Ag1 In1 Ni2 Sb1 in P3m1 by r2SCAN+rVV10 → formation energy per atom -0.1 eV/atom
Y3TiCo8 in R3m by r²SCAN (remark: doubtful) → formation energy per atom -0.1 eV/atom
Hg1 Se2 Zn1 in Ima2 by r²SCAN → formation energy per atom -0.5 eV/atom
Bi2 Ca1 Tl2 in Cmcm by PET-MAD-S 1.6 (machine-learned potential) (remark: doubtful: it relaxed to a cell whose proportions differ from the given one's by over 8%) → formation energy per atom -0.3 eV/atom